Computed values

* thermal ALD of ruthenium films on Ru(10-15) from the amidinate precursor Ru(Me-amd)2(CO)2 with Al(CH3)3 as the second reactant, doses: 10 Pa for 2 s then 100 Pa for 10 s, with 5 s purges, Me-amd: N,N'-dimethylacetamidinate: a mean-field microkinetic model on r2SCAN+rVV10//rev-vdW-DF2 (worse than guessing on published processes) (remark: this model missed its lab check; every site acts as a step edge in the model; the precursor already loosens a ligand as it lands; the model has no sink for the precursor's carbon, so any that stays limits growth; no growth of Ru, with solid C favoured; that may be false, as this functional puts deposition too far uphill) net growth per cycle (GPC) of Ru at 100 °C 0.00 atoms/nm², net growth per cycle (GPC) of Ru at 200 °C 0.00 atoms/nm², net growth per cycle (GPC) of Ru at 300 °C 0.00 atoms/nm², net growth per cycle (GPC) of Ru at 400 °C 0.00 atoms/nm²